- tetragonal SrPdAuGe2 (I-4m2, no. 119): DFT-r2SCAN mean Bader charge (Sr) 1.43 e, mean Bader charge (Pd) -0.52 e, mean Bader charge (Au) -0.75 e, mean Bader charge (Ge) -0.08 e
- cubic CuCo5Te8 (F-43m, no. 216): DFT-r2SCAN mean Bader charge (Cu) 0.17 e, mean Bader charge (Co) 0.21 e, mean Bader charge (Te) -0.15 e